| formula | case | functional | remark | stretched C-H bond length in the TS geometry (bond breaking) [Å] | magnitude of the TS imaginary frequency with the slab atoms held fixed [1/cm] | net Bader charge of the adsorbate at the transition state [e] | ZPVE correction to the forward barrier height [eV] |
|---|---|---|---|---|---|---|---|
| reaction RhCp(CO)2* → Rh(cyclo[CCHCHCHCH])(CO)2* + H* on Rh(211) precovered with 7.9 NH per nm² | simulation cell of 1.78 nm² in the surface plane | rev-vdW-DF2 | the barrier may be too low, as DFT didn't follow the whole path; DFT didn't follow the whole path; the saddle is mainly another motion than the bond's breaking | 2.15 | 223 | -0.70 | -0.08 |
| reaction Mo(C6H6)2* → Mo(cyclo[CCHCHCHCHCH])(C6H6)* + H* on Si-terminated tetragonal MoSi2(112) precovered with 4.8 H per nm² | simulation cell of 1.65 nm² in the surface plane | rev-vdW-DF2 | the surface itself rearranges | 1.45 | 1134 | -0.16 | -0.18 |
| H transfer from adsorbed CpH to the Al-terminated Ni2Al3(10-11) surface to leave adsorbed Cp | - | rev-vdW-DF2 | - | 1.67 | 675 | -1.48 | -0.16 |
| reaction Ir(hfac)(CO)2* → Ir(CF3C(O)CC(CF3)O)(CO)2* + H* on Ir(111) precovered with 5.6 NH per nm² | 1.61 nm² cell, hfac: hexafluoroacetylacetonate | rev-vdW-DF2 | the layer has a lower arrangement that the search missed; the barrier may be too high, as the path starts above the reactants' lowest state; counts from the reactant's rearranged layer; the top may be too high, as its layer is in a higher form than the reactant's; the search may have missed a lower arrangement of the layer | 1.48 | 737 | -0.86 | -0.19 |